Simulation summary

the reaction Ru(acac)2(CO)2* → Ru(CH3C(O)CC(CH3)O)(acac)(CO)2* + H* on Al-terminated RuAl(100) precovered with 4.3 C2H5 per nm² (1.61 nm² cell, acac: acetylacetonate) was studied in rev-vdW-DF2 (remark: this method missed its lab check on clean surfaces' barriers), where its forward barrier Ea,fwd, referenced to the adsorbed reactant equals 0.45 eV. the aqueous equilibrium [Cr(C6H4O2)(H2O)4]⁺ + C6H4O2²⁻ ⇌ [Cr(C6H4O2)2(H2O)2]⁻ + 2 H2O (ligand, in any protonation state: catecholate) was studied in ωB97M-V/SMD//B3LYP-D4 with no outer waters (remark: this method missed its lab check; the method's mean absolute error on like measurements is 9.3 log units), where its log10 of the stability constant at 25 °C equals 31.4 and its standard reaction Gibbs energy at 25 °C equals -179.1 kJ/mol. Within RPBE//r2SCAN+rVV10, the reaction Mn(N2H4)2* + 2 Cl* → Mn vacancy + MnCl2(N2H4)2(g) at a top Mn atom (originally bonded to 5 Cl) on MnCl2(10-14) (1.58 nm² slab cell) (remark: not checked against measurements) is found to have an energy change on desorption of the etch product of 0.89 eV. Within r2SCAN ΔSCF, the complex formed by a S-on-O substitution and a Li interstitial in monoclinic hafnium oxide (P2_1/c) (charge +1, on the O site with 3 Hf at 2.04 to 2.14 Å, atom: Hf with 6 O at 2.03 to 2.41 Å, 1 S at 2.37 Å and 1 Li at 2.49 Å, 2.4 Å from the defect) (remark: such values missed their lab check, which had only other elements; the frozen core may make Hf's shifts 10 to 20% too large) is found to have a ΔBE(Hf 4f) vs. defect-free bulk of -0.10 eV, a Hf 4f BE shift due to initial-state effects, relative to the perfect lattice of 0.09 eV and a final-state term of the Hf 4f CLS (referenced to the defect-free bulk) of -0.19 eV. The band of the Si-O stretch of OH bonded to Si (mixed with the motion of the slab's own bonds; the lower in wavenumber of 2 such; one mode per cell) at the reacting site after the step O-SiMe3* + ZrCl4 → O-ZrCl3* + SiMe3Cl (earlier: SiMe3(NMe2) binds at O-H and loses NMe2 as HNMe2) on (101) surface of α-cristobalite SiO2 with 4.9 Q³ silanols/nm² (1.6 nm² per periodic cell) was studied in PBEsol (remark: not checked against measurements; the product may have lower forms; rough, from few k-points), where its total in-plane IR intensity per cell (both components added) equals 100 km/mol. Within r2SCAN+rVV10 on rev-vdW-DF2 geometries, an ordered monolayer of the amine C4H11N (R-NH2 → RNH2*, R = butyl) on Au(111) (clean surface) (areal density 5.49 nm⁻², 2-molecule supercell) (remark: not checked against measurements; without the herringbone reconstruction; not every molecule is bonded to the surface) is found to have a reaction energy per molecule relative to the uncoated surface and gas-phase molecules (negative = favorable) of -0.95 eV. Within r2SCAN ΔSCF, the complex formed by an O monovacancy and an O monovacancy in hexagonal germanium dioxide (charge +2, atom: O with 3 Ge at 1.88 to 1.92 Å, 1.9 Å from the defect) (remark: such values missed their lab check; an unsure alignment) is found to have a ΔBE(O 1s) vs. defect-free bulk of 2.34 eV and an O 1s BE shift due to initial-state effects, relative to the perfect lattice of 2.64 eV. The complex formed by a N-on-P substitution and an O-on-P substitution in 3C-gallium phosphide (charge +1, Cs symmetry, local vibrational mode: the 6th highest of 6, in a phonon gap) was studied in r2SCAN (remark: its lab check passed, but had no case like this), where its harmonic vibrational wavenumber equals 278 1/cm and its ¹⁸O-labelled mode wavenumber in the harmonic approximation (label replacing the ¹⁶O of the defect) equals 268 1/cm. N2H4* → 2 NH2* on NH-precovered Rh(211) (9.4 NH/nm²) (slab cell with a surface area of 1.07 nm²) was studied in r2SCAN+rVV10//rev-vdW-DF2 (remark: the same calculation in rev-vdW-DF2 missed its lab check on clean surfaces' barriers; the barrier may be too high, as the path starts above the reactants' lowest state; the layer rearranges into a higher form than its reference, and a lower one may exist; any barrier to entering the layer is left out; the slab's lower magnetic state isn't used), where its transition-state energy referenced to the vapour-phase reactant equals 0.04 eV. Dissolved Y in Ti5Si3 (P63/mcm) (rich limits set by the pure elements or spontaneous vacancies, ignoring other compounds) was studied in r2SCAN (remark: this method missed its lab check; this route is in doubt), where its equilibrium activation energy for diffusion by the Ti vacancy mechanism, relative to its most stable site (Ti-rich limit) equals 5.72 eV and its Si-rich equilibrium activation enthalpy of diffusion via V_Ti, with its most stable site as the zero of energy equals 4.42 eV. An ordered monolayer of the carboxylic acid C8H8O2 (R-COOH → RCOO* + H*, R = benzyl, H* on a surface anion) on pristine (101) face of TiO2 in the anatase structure (areal density 2.58 nm⁻², 1-molecule supercell) was studied in r2SCAN+rVV10 on rev-vdW-DF2 geometries (remark: this kind of calculation missed its lab check; such changes were mostly too negative), where its coating-induced work function change Δφ from the vacuum level shift under flat-band conditions equals -1.29 eV. Within r2SCAN+rVV10//rev-vdW-DF2, CH3O/Ir(111) with 1.9 EtCp nm⁻² preadsorbed (slab cell with a surface area of 1.61 nm²) (remark: the same calculation in rev-vdW-DF2 missed its lab check on clean surfaces) is found to have a formation energy (gas-phase references: CH4, H2O, H2) of 1.11 eV. Within ωB97X-D3(BJ), the transition state of the gas-phase ligand exchange Ni(CH2CHCH2)Cp + Al(C2H5)3 → Ni(C2H5)Cp + Al(CH2CHCH2)(C2H5)2 (step 2 of 2 on the singlet surface) (remark: spin-contaminated) is found to have a Ni–C distance (bond broken in the reaction) of 2.90 Å, a Mayer bond order of the Ni–C bond broken in the reaction of 0.10, an Al–C distance (bond broken in the reaction) of 2.51 Å, a Mayer bond order of the Al–C bond broken in the reaction of 0.24, a distance between the Ni and C atoms that become bonded in the reaction of 1.92 Å and a MBO(Ni–C) for the bond formed during the reaction of 0.81. Mg on Si's site next to Ti on Si's site in 4H-SiC (P63mc) (4H polytype, charge -1, spin 1/2, on the quasi-cubic site of Si and the quasi-cubic site of Si, about C1 symmetry, nucleus: Mg with 4 C at 2.07 to 2.18 Å, part of the defect, 2.18 Å from the atom with the most spin) was studied in PBEsol on HSE06 geometries, where its CQ(²⁵Mg) equals 11.5 MHz and its Voronoi atomic spin population ρ equals 0.044 electrons. An In atom (bonded to 6 O; 2.67 Å from the defect) at interstitial H (charge -1; as a hydroxyl; nearest metals Ga at 2.2 Å, Ga at 2.4 Å, In at 2.7 Å, In at 3.0 Å and Ga at 3.2 Å) in a-InGaO (In:Ga = 1:5) was studied in r2SCAN (remark: such values missed their lab check, which had only other elements; a learned potential made the glass; metals trap two of the electrons, and in HSE06 such forms are almost never as stable as charge +1; includes a lasting rearrangement of the glass), where its nuclear quadrupole interaction constant C_Q(¹¹⁵In) equals 173 MHz and its quadrupolar asymmetry parameter ηQ equals 0.77. Within r2SCAN, an O vacancy with added 2 H near the interface of orthorhombic Hf0.5Zr0.5O2(100) on amorphous SiO2 (1.9 Å into the amorphous SiO2 from interface 1) (remark: one site in one model; the passivant doesn't stay bonded at the defect; not checked against measurements) is found to have an Eb relative to 2 free H atoms (positive if bound), at fixed charge q = 0 of 4.52 eV and a binding energy (positive if bound) relative to 2 free H atoms (Fermi level at mid-gap of orthorhombic Hf0.5Zr0.5O2) of 5.68 eV. The complex formed by an Y-on-Al substitution and an Y-on-Al substitution in α-alumina (charge +1, spin 1/2, about C1 symmetry, nucleus: O with 3 Al at 1.88 to 2.01 Å and 1 Y at 2.51 Å, with the most spin) was studied in HSE06, where its p contribution to the site's PAW-sphere spin magnetisation equals 0.506 electrons. Within r2SCAN, W (tungsten) (Pm-3n) (A15 crystal, stretched in the [111] direction, cell otherwise free to relax) is found to have a Young's modulus E in the linear elastic regime of 291 GPa. A Zn atom (bonded to 4 O; 3.91 Å from the defect) at an O vacancy holding two H (charge +2; as one H on metal and a hydroxyl; the missing O was bonded to 4 Zn; nearest metals Zn at 1.7 Å, Zn at 2.0 Å, Zn at 2.2 Å, Zn at 2.6 Å and In at 3.1 Å) in a-InZnO (In:Zn = 1:5) was studied in r2SCAN (remark: not checked against measurements; a learned potential made the glass; includes a lasting rearrangement of the glass; without the cell's charged background, about 0.2 eV higher per unit of positive charge; with the core hole its sign may differ), where its initial-state zinc 1s core-electron binding energy minus its mean value in the film without defects equals -0.35 eV and its Zn 1s BE shift (initial state only, same atom, defective minus pristine) equals -0.04 eV. Within r2SCAN+rVV10, the reaction Si-O + HBr → Si-Br + H-O of one molecule with one Si-O bond in Si28B6P4O75 model of BPSG with three B and two P for every 14 Si (at one 1.6 Å bond picked for a low product, with the attacked Si bonded to 4 O, and the leaving O to 1 B and 1 Si at an angle of 140° to the bond, in the product) (remark: the glass is a bond-switching model) is found to have a leaving-group distance d(Si–O_lg) at the attacked Si of 4.91 Å, a d(Si–Br) between the attacked atom and the Br from the molecule of 2.18 Å, a Br(molecule)–H(transferred) distance of 3.75 Å and a distance of the transferred hydrogen atom from the leaving oxygen atom of 0.99 Å. The reaction H2(g) + CH3* → H* + CH4(g) (exchange with a surface group; the molecule's H atom bonds to the surface group's C atom, and the rest of the molecule stays on the surface) at a surface Al atom on otherwise uncovered (110) surface of AlAs (neighbouring As atom carrying H, lateral cell area 1.36 nm²) was studied in RPBE//r2SCAN+rVV10 (remark: not checked against measurements), where its Ea (relative to the adsorbed state) equals 1.24 eV, its ΔE‡ measured from the infinitely separated reactants equals 1.30 eV, its ΔE‡_rev (adsorbed products) equals 1.23 eV and its overall energy barrier including desorption (largest rise from any state to a later one) equals 1.30 eV. Within transition-state theory on r2SCAN+rVV10, the etch step (*Ge)GeCl3 + *Si-Cl → *Ge-*Si + GeCl4(g), where the two that stay were already bonded before the step (GeCl4 leaving, with a neighbour's Cl; once the site has reacted with 2 HCl) on Si0.5Ge0.5(100)-(2×1), with one Cl on each dimer atom (at the Ge that starts bonded to Cl at 2.15, Cl at 2.15, Cl at 2.16 and Ge at 2.49 Å, whose 2.49 Å bond breaks, 1.22 nm² cell) (remark: this method missed its lab check on barriers; includes the strain of a crowded layer; one random arrangement of the alloy; the products lie above the transition state) is found to have a base-10 logarithm of the rate constant k (s⁻¹) for crossing the activation barrier at 25 °C of -12.9, a base-10 logarithm of the rate constant k (s⁻¹) for crossing the activation barrier at 250 °C of -1.3 and a base-10 logarithm of the rate constant k (s⁻¹) for crossing the activation barrier at 600 °C of 4.9. N on O's site next to Ta on Hf's site in HfZrO4 (Pc) (polar orthorhombic phase, Hf and Zr in alternate (001) planes, charge +2, at a 3-fold site of O, C1 symmetry, atom: the defect's N, with 1 O, 1 Ta, 1 Hf and 1 Zr as neighbours) was studied in r2SCAN, where its Einstein wavenumber ν̃_E in the stiffest direction with the remaining atoms held fixed equals 686 1/cm, its Einstein wavenumber along the intermediate principal axis (all other atoms fixed) equals 524 1/cm and its Einstein wavenumber along the softest principal axis (all other atoms fixed) equals 439 1/cm. An O atom (bonded to 3 In and 1 Ga; 3.77 Å from the defect) at interstitial H (charge -1; as a hydroxyl; nearest metals Ga at 2.4 Å, In at 2.5 Å, In at 2.6 Å, Ga at 2.9 Å and In at 3.1 Å) in a-InGaZnO (In:Ga:Zn = 3:1:1) was studied in r2SCAN (remark: such values missed their lab check; a learned potential made the glass; it may ionize in a larger cell; metals trap two of the electrons, and in HSE06 such forms are almost never as stable as charge +1; includes a lasting rearrangement of the glass), where its ¹⁷O NMR quadrupolar coupling parameter C_Q equals 2.33 MHz and its quadrupolar asymmetry parameter ηQ equals 0.25. Atomic Cu_ads on the (100) face of TiN (titanium nitride) (Fm-3m) (unreconstructed vicinal (501) surface, step along [010], 10.5 Å terraces, one Cu per 8.4 Å of step, Cu at mid-terrace bonded to 1 terrace N and 2 terrace Ti) was studied in PBEsol, where its height relative to the unrelaxed terrace equals 1.93 Å and its d_min(Cu-N) equals 2.00 Å. Within PBEsol, the band of the antisymmetric Ru-N stretch of NH2 bonded to two Ru (2 modes per cell) at the reacting site after the step N2H4 → NH2* + NH2* (N2H4 dissociates at its N-N bond) on bare Ru(0001) (1.0 nm² cell) (remark: not checked against measurements; the product may have lower forms) is found to have a surface-normal component of the infrared intensity per cell of 0.0 km/mol. Within r2SCAN with half a core hole, an O atom (neighbours Ga at 1.87 Å (which has 4 O), Ga at 1.90 Å (4 O), Ga at 1.91 Å (4 O); 2.51 Å from the defect) at an O vacancy (charge 0; the missing O was bonded to 2 Ga and 1 Zn; nearest metals Ga at 1.6 Å, Zn at 1.8 Å, Ga at 2.3 Å, Ga at 2.5 Å and Zn at 3.4 Å) in amorphous Ga-Zn oxide (Ga:Zn = 2:1) (1 eV broadening, energy scale calibrated to ZnO's measured peak) (remark: such values missed their lab check; a learned potential made the glass) is found to have a X-ray absorption onset E_onset at the O K edge (0.25 Mb criterion) of 533.13 eV, an O K-edge XAS centroid (528–548 eV) of 539.03 eV, an O K-edge XANES peak energy (peak 1 of 3) of 535.1 eV, an E_peak (O K-edge XAS, 2nd of 3 peaks) of 537.0 eV and an E_peak (O K-edge absorption, peak 3 of 3) of 539.1 eV. Within r2SCAN with a full core hole, an O atom (neighbours Zn at 1.94 Å (which has 4 O), Ga at 1.99 Å (4 O), In at 2.10 Å (4 O), Zn at 2.11 Å (5 O); 2.41 Å from the defect) at an O vacancy (charge +2; the missing O was bonded to 1 In, 1 Ga and 1 Zn; nearest metals Zn at 2.5 Å, In at 2.8 Å, Ga at 2.9 Å, Ga at 3.2 Å and Zn at 3.3 Å) in a-InGaZnO (In:Ga:Zn = 1:2:1) (remark: such values missed their lab check; a learned potential made the glass) is found to have a change in oxygen K-edge X-ray absorption onset energy from that of the same atom without the defect of -0.19 eV and a ΔE_centroid (O K-edge XAS, relative to the same atom without the defect) of -0.15 eV. Within PBE0-D3(BJ)/SMD//B3LYP-D4, the breaking of the Si-N bond by HF2⁻(aq) in SiN_x modeled as the cluster SiF3-N(SiH3)2 (1 explicit waters beyond the reactants, c(etchant) = 1 mol/L, associative) (remark: this method missed its lab check; with so few waters the barrier may be far off; ωB97M-V's Si-N barriers are far below those from measured etch rates) is found to have a Gibbs free energy barrier at 25 °C (largest rise from the reactants or any preceding minimum) of 50.6 kJ/mol and a log10 of the reaction rate per bond in 1/s from the Eyring equation at 25 °C with 1 M etchant of 3.9. the gas-phase protolysis Rh(acac)(cod) + HN(CH3)2 → Rh(N(CH3)2)(cod) + Hacac (Hacac: acetylacetone (enol), acac: acetylacetonate, cod: 1,5-cyclooctadiene) was studied in collision-limit rate theory on PBE0-D3(BJ)//ωB97X-D3(BJ) (remark: the same calculation in ωB97M-V missed its lab check on rates; no saddle was found, and the real rate may be far lower), where its common logarithm of an upper bound on the second-order rate coefficient in cm³ molecule⁻¹ s⁻¹ at 100 °C in the infinite-pressure limit equals -28.7, its common logarithm of an upper bound on the second-order rate coefficient in cm³ molecule⁻¹ s⁻¹ at 200 °C in the infinite-pressure limit equals -24.3, its common logarithm of an upper bound on the second-order rate coefficient in cm³ molecule⁻¹ s⁻¹ at 300 °C in the infinite-pressure limit equals -21.5 and its common logarithm of an upper bound on the second-order rate coefficient in cm³ molecule⁻¹ s⁻¹ at 400 °C in the infinite-pressure limit equals -19.5. Within DD-RSH-CAM, a Pd-on-Sc substitution in ordered Sc0.125Al0.875N (Cm) (alloy with an ordered atomic arrangement) (remark: a charge may not be stable; the carriers may be the host's own) is found to have a maximum stable charge state of 3 e. Within r2SCAN, an H-containing Si vacancy near the interface of Si2N2O on (001) Si (located in Si, interface 1 at a distance of 3.5 Å) (remark: one site in one model; a nearby site is lower; a lower state of another sort isn't counted; a broken-symmetry spin state; not checked against measurements) is found to have an E_bind w.r.t. interstitial H lying 8.4 Å into the Si (εF = E_CBM of Si, positive if exothermic) of 2.36 eV.